Computed values

a-SiO2 with a surface OH coverage of 4.1 per nm², reaction O-[C4H12NSi]* + Hf(OtBu)4 → O-Hf(OtBu)3* + [C4H12NSi]OtBu (Hf(OtBu)4 = tetrakis(tert-butoxo)hafnium) at a full inhibitor layer of bis(dimethylamino)dimethylsilane (bound by SiMe2(NMe2)2 + H* → SiC4H12N* + C2H7N; 2.1 per nm²), cell footprint 1.45 nm² by r²SCAN+rVV10 (remark: one patch of a glass that a learned potential made; the slab has a lower form) => shorter reacting Si–O bond distance at the saddle point 1.76 angstrom, max of the two reacting Si-O distances at the TS 2.09 angstrom, shorter reacting Hf–O bond distance at the saddle point 2.30 angstrom, max of the two reacting Hf-O distances at the TS 3.12 angstrom